gaseous In(SiH2F)F2 by ωB97X-D3(BJ) => dipole moment 4.30 D
bare cubic TaN(100), distorted, etch step CCl4(g) → CCl3 (on 2 Ta) + Cl (on 1 Ta), where the CCl3 is held only through its Cl, with no bond from its C to the surface (CCl4 breaking its C-Cl bond), 1.54 nm² surface cell by rev-vdW-DF2//r2SCAN+rVV10 (remark: not checked against measurements; a far lower form of the product probably exists; its electronic state is in doubt; the ideal slab's distortion is peculiar to this cell) => reaction energy (from the separated reactants to the product) -3.14 eV